r2SCAN on HSE06 geometries predicts that the Hf-vacancy pair (Hf_In–Vac_Ga) in InGaZnO4 (P2/m, monoclinic) (row-ordered Ga/Zn, charge state -1, S = 1/2, In site with 6 O neighbors at an average distance of 2.19 Å, approximately C1 symmetry) has a total spin-up minus spin-down population of the Ga atoms of -0.01 electrons, a total spin-up minus spin-down population of the Hf atoms of 0.00 electrons, a total spin-up minus spin-down population of the In atoms of 0.00 electrons, a total spin-up minus spin-down population of the O atoms of 0.97 electrons and a total spin-up minus spin-down population of the Zn atoms of 0.04 electrons.